Calculated properties

CsGd2AgS4 (Cmcm); r²SCAN+rVV10; free path beyond which half of the heat is carried at 300 K by the Boltzmann equation in r2SCAN: 35.7 nm; share of the heat-carrying phonons' scattering that is by four-phonon collisions at 300 K by the Boltzmann equation in r2SCAN: 9.0 %
BeGeP2 (Pmma); DFT (r2SCAN); free path beyond which half of the heat is carried at 300 K by the Boltzmann equation in r2SCAN: 152.6 nm; share of the heat-carrying phonons' scattering that is by four-phonon collisions at 300 K by the Boltzmann equation in r2SCAN: 5.2 %; rise in the lattice thermal conductivity in r2SCAN at 300 K with one isotope of each element: 10.2 %
KInSb3P (Pnma); DFT (r2SCAN); free path beyond which half of the heat is carried at 300 K by the Boltzmann equation in r2SCAN: 13.4 nm; share of the heat-carrying phonons' scattering that is by four-phonon collisions at 300 K by the Boltzmann equation in r2SCAN: 12.1 %
Ca3Bi2Te6 (R-3m); r²SCAN+rVV10; free path beyond which half of the heat is carried at 300 K by the Boltzmann equation in r2SCAN: 26.7 nm; mean lattice thermal conductivity with one isotope of each element at 300 K by the Boltzmann equation in r2SCAN: 1.97 W/(m K); share of the heat-carrying phonons' scattering that is by four-phonon collisions at 300 K by the Boltzmann equation in r2SCAN: 9.7 %